Computed values

Compound; Symmetry; Functional; Result
B2CTe; I-42d; PBEsol; "C44 173.6 GPa; Poisson's ratio ν_H in the Hill approximation 0.177; v_L (polycrystal) 7.855 km/s; speed of sound (shear waves, polycrystal) 4.920 km/s; Debye temperature (elastic) 718.4 K"
ordered In0.8Al0.2P0.8Sb0.2; R3m; PET-MAD-S 1.6 (machine-learned potential); "C44 25.06 GPa; Poisson's ratio ν_H in the Hill approximation 0.303; calculated Vickers hardness (empirical relation) 4.219 GPa; v_L (polycrystal) 4.623 km/s; speed of sound (shear waves, polycrystal) 2.456 km/s; Debye temperature (elastic) 274.9 K"